| Crystal | Case | Functional | Remark | Result |
|---|---|---|---|---|
| N on O's site in amorphous Ga-Zn oxide (Ga:Zn = 2:1) | at an O site originally bonded to Ga at 1.82 Å, Ga at 1.84 Å, Zn at 1.95 Å | HSE06 (relaxed in HSE06) | a learned potential made the glass; not checked against measurements, and a related check on crystals missed; one site in one model | effective correlation energy U 0.43 eV |
| iodine substituted for one titanium atom lying 4.2 Å beneath the aluminum-terminated (110) surface of gamma TiAl | orientation given in four-atom-cell notation | rev-vdW-DF2 | this method missed its lab check on pure metals | E_sub (I from HI(g) − ½H2(g), Ti to Ti(s)) 2.64 eV |